Simulation summary

Calculations on the (01-12) surface plane of Sr7Bi2O12 [R32] (slab: large) with the study of adsorption in HSE06 (starting from r2SCAN's structures) yield a DFT-HSE06 adsorption energy of atomic hydrogen of -1.81 eV.
Calculations on the (100) surface plane of Zr3In [Pm-3n] with the study of adsorption in HSE06 (starting from r2SCAN's structures) yield a DFT-HSE06 adsorption energy of atomic hydrogen of -1.10 eV.
Calculations on the (001) surface plane of Hf7Ge8 [P21] (slab: large) with the study of adsorption in HSE06 (starting from r2SCAN's structures) yield a DFT-HSE06 adsorption energy of atomic hydrogen of -0.57 eV.
With the study of adsorption in HSE06 (starting from r2SCAN+rVV10's structures), we obtain for the (100) surface of Mg3Rh2Cu2CdSb4 [Pm] a DFT-HSE06 adsorption energy of atomic hydrogen of -0.25 eV.
With the study of adsorption in HSE06 (starting from r2SCAN's structures), we obtain for the (110) surface plane of β-GaN (slab: large) (remark: at this coverage) a DFT-HSE06 adsorption energy of atomic hydrogen of -0.31 eV.
With the study of adsorption in HSE06 (starting from r2SCAN's structures), we obtain for the (11-20) surface plane of 9R-SiC (slab: large) a DFT-HSE06 adsorption energy of atomic hydrogen of -0.98 eV.
With the study of adsorption in HSE06 (starting from r2SCAN's structures), we obtain for the (0001) surface of YAu3Zn2 [P-3m1] a DFT-HSE06 adsorption energy of atomic hydrogen of 0.15 eV, a ΔE_ads(CO) at the HSE06 level of -0.42 eV and a HSE06 adsorption energy of H relative to that of CO of 0.58 eV.
Calculations on the (001) surface of Zr2Ge2PS [P4/nmm] with the study of adsorption in HSE06 (starting from r2SCAN's structures) yield a DFT-HSE06 adsorption energy of atomic hydrogen of 0.86 eV, a ΔE_ads(CO) at the HSE06 level of -0.41 eV and a HSE06 adsorption energy of H relative to that of CO of 1.27 eV.
Calculations on the (031) surface of CoNi2Si6 [Immm] with the study of adsorption in HSE06 (starting from r2SCAN's structures) yield a DFT-HSE06 adsorption energy of atomic hydrogen of -0.11 eV, a DFT-HSE06 adsorption energy of atomic sulfur of -0.76 eV and a HSE06 adsorption energy difference ΔE_H* − ΔE_S* of 0.65 eV.
Calculations on the (100) surface plane of Hf3NbC4 [Pm-3m] with the study of adsorption in HSE06 (starting from r2SCAN's structures) (remark: on one of two sides that nearly tie) yield a DFT-HSE06 adsorption energy of atomic hydrogen of -0.38 eV.
Calculations on the (010) surface plane of Nb2MoBC2 [Cmcm] with the study of adsorption in HSE06 (starting from r2SCAN's structures) yield a DFT-HSE06 adsorption energy of atomic hydrogen of 0.10 eV.
With the study of adsorption in HSE06 (starting from r2SCAN+rVV10's structures), we obtain for the (010) surface of Rb2Cu2ZrTe4 [C222] (remark: at this coverage) a DFT-HSE06 adsorption energy of atomic hydrogen of 1.20 eV.
With the study of adsorption in HSE06 (starting from r2SCAN's structures), we obtain for the (001) surface plane of Pt4SiAs5Se2 [P21] a DFT-HSE06 adsorption energy of atomic hydrogen of -0.61 eV, a DFT-HSE06 adsorption energy of atomic sulfur of 0.39 eV and a HSE06 adsorption energy difference ΔE_H* − ΔE_S* of -1.00 eV.
Calculations on the (010) surface plane of LiSr2Zn2GaN4 [Cm] with the study of adsorption in HSE06 (starting from r2SCAN's structures) yield a DFT-HSE06 adsorption energy of atomic hydrogen of -1.49 eV.
With the study of adsorption in HSE06 (starting from r2SCAN's structures), we obtain for the (010) surface plane of TaRu4Al4 [Cmmm] a DFT-HSE06 adsorption energy of atomic hydrogen of -0.14 eV, a ΔE_ads(CO) at the HSE06 level of -0.56 eV and a HSE06 adsorption energy of H relative to that of CO of 0.42 eV.
With the study of adsorption in HSE06 (starting from r2SCAN+rVV10's structures), we obtain for the (111) surface plane of high-pressure delta-V2O5 a DFT-HSE06 adsorption energy of atomic hydrogen of -1.47 eV.
Calculations on the (0001) surface plane of Cr2Ta2O11 [R-3m] with the study of adsorption in HSE06 (starting from r2SCAN+rVV10's structures) yield a DFT-HSE06 adsorption energy of atomic hydrogen of -1.12 eV.
Calculations on the (0001) surface plane of CrSi2-type TaGe2 with the study of adsorption in HSE06 (starting from r2SCAN's structures) yield a DFT-HSE06 adsorption energy of atomic hydrogen of -0.24 eV, a DFT-HSE06 adsorption energy of atomic chlorine of -1.62 eV and a HSE06 adsorption energy difference ΔE_H* − ΔE_Cl* of 1.38 eV.
With the study of adsorption in HSE06 (starting from r2SCAN+rVV10's structures), we obtain for the (011) surface plane of RbK2VSe3S [Pnma] (slab: large) a DFT-HSE06 adsorption energy of atomic hydrogen of 0.12 eV.